DFT results

- ZrTiPt6 [P63/mmc]: GGA-PBEsol N(E) within ~0.4 eV of EF 0.393 states/eV per atom
- Al12WNbTa2 [No. 47]: r2SCAN+SOC N(E) within ~0.4 eV of EF 0.213 states/eV per atom
- FeLiP [No. 129], Mn_Fe center, 1 out of 8: GGA-PBEsol N(E) within ~0.4 eV of EF 0.521 states/eV per atom, degree of spin polarisation around EF -10.39 %, total magnetic moment per cell 1.397 Bohr magnetons, largest local magnetic moment (spin contribution) 1.294 Bohr magnetons
- γ-AgMgSb, Ge_Sb center, 1 out of 8: r2SCAN+SOC N(E) within ~0.4 eV of EF 0.134 states/eV per atom
- Ir3PtGe2Si2 [No. 6]: SCAN N(E) within ~0.4 eV of EF 0.270 states/eV per atom
- Fe3Mn3Si2 [No. 160], Cr_Mn center (next to 4 Fe and 4 Mn), x_Cr = 16.7%: GGA-PBE (remark: doubtful) N(E) within ~0.4 eV of EF 0.836 states/eV per atom, degree of spin polarisation around EF 22.03 %, total magnetic moment per cell 7.828 Bohr magnetons, largest local magnetic moment (spin contribution) 2.396 Bohr magnetons
- Ba2NbSnO6 [P4/mmm], neutral Ba vacancy, 30-atom cell: GGA-PBEsol (remark: doubtful) N(E) within ~0.4 eV of EF 0.066 states/eV per atom
- Al2RuNb [No. 119], Zr_Nb center, x_Zr = 12.5%: WC N(E) within ~0.4 eV of EF 0.466 states/eV per atom
- SnGe [No. 216]: r²SCAN N(E) within ~0.4 eV of EF 0.036 states/eV per atom
- Zr4CN3 [No. 221]: r²SCAN (remark: doubtful) N(E) within ~0.4 eV of EF 0.285 states/eV per atom
- RuSi2 [No. 225]: LAK N(E) within ~0.4 eV of EF 0.601 states/eV per atom
- AlNi [No. 166], biaxial ε∥ = +1.6% in (0001) ∥ {111}_cubic: GGA-PBE N(E) within ~0.4 eV of EF 0.501 states/eV per atom
- LiYHfZr [P3m1]: GGA-PBE N(E) within ~0.4 eV of EF 1.075 states/eV per atom
- delta-MoN [No. 186]: revPBE N(E) within ~0.4 eV of EF 0.406 states/eV per atom
- In3AgCu2Ni6 [No. 187]: GGA-PBEsol N(E) within ~0.4 eV of EF 0.735 states/eV per atom, mixing enthalpy with respect to P-6m2 Ni2AgIn and P-6m2 Ni2CuIn 8.158 meV per atom
- GeSi3C3Sn [No. 156], neutral V_C center (next to 1 Si), supercell of 32 atoms: vdW-DF N(E) within ~0.4 eV of EF 0.128 states/eV per atom